Calculated properties

* Si: the Si(001) surface with 1 Cl, 2 F and 1 H added, structure 577ece: PBEsol net change in energy since the start -1.78 eV